Simulation summary

* Mn$_{12}$La (space group I4/mmm, No. 139): BEEF-vdW (remark: doubtful) electronic DOS in a window of about ±0.4 eV centered on the Fermi energy 1.326 states/eV per atom, DOS spin polarization near E$_F$ -6.95 %, maximum local spin moment 1.557 μB
* V$_5$Sb$_4$ (110) surface (space group I4/m, No. 87), t$_{film}$ = 20.7 Å: HSE06 calculated E$_{gap}$ 0.00 eV
* Ir4BiAs3S4 (space group R3): MN15 calculated E$_{gap}$ 3.66 eV
* In$_3$MgSr$_8$Ba$_4$ (space group I4mm, No. 107): PBEsol bulk modulus K 16 GPa
* BaCaAu2As2 (space group P-3m1), (11-20) surface, 4.5 Å film: PBEsol CBM depth below vacuum 3.00 eV
* MoSc$_6$O$_{12}$ (space group R$\bar{3}$, No. 148), Mn replacing Sc ($\mathrm{Mn_{Sc}}$), substitution level 1/18: HSE06 (remark: doubtful: the result may have an error that comes from the set-up or the analysis) mean dopant–neighbour distance over the 6 closest atoms 2.106 angstrom
* HgZn2SSe2 (space group Cm), neutral Zn-on-Hg antisite, 36-atom cell: DD-r²SCANH calculated largest energy gap near the Fermi level 1.753 eV, calculated energy gap between occupied and unoccupied states 1.753 eV
* Al$_4$Ni$_3$Pt (100) surface (space group I4/mmm, No. 139), t$_{film}$ = 10.3 Å: HISS (remark: doubtful: it includes the strain energy of another functional's geometry) surface energy 1.71 J/m²
* CsH$_2$I (010) surface (space group Pmmn, No. 59), t$_{film}$ = 11.1 Å: PBEsol E$_{vac}$ − E$_{VBM}$ 5.15 eV
* Zn$_3$CdS$_2$Se$_2$ (space group R3m, No. 160), neutral vacancy on the Cd sublattice ($\mathrm{V_{Cd}}$), 32 atoms per supercell: PBEsol (remark: doubtful) total spin magnetic moment of the cell 0.288 μB, maximum local spin moment 0.059 μB
* Co3PdNi2 (space group P4/mmm), (101) surface, 4.9 Å film: vdW-DF2 (remark: doubtful: it includes the strain energy of another functional's geometry) surface energy 1.51 J/m²
* MoZrS$_2$Te$_2$ (space group P3m1, No. 156), In replacing Mo ($\mathrm{In_{Mo}}$), substitution level 1/4: r2SCAN electronic DOS in a window of about ±0.4 eV centered on the Fermi energy 0.490 states/eV per atom